Calculated properties

Formula & Space group & Case & Method & Computed band-gap energy [eV] \\
\hline
FeCo$_2$Si & #225 & uniaxial [001] strain of -3.6% & DFT-HSE06 & 0.00 \\
Bi$_3$SbO$_2$Te$_4$ & #8 & - & HISS+SOC & 0.27 \\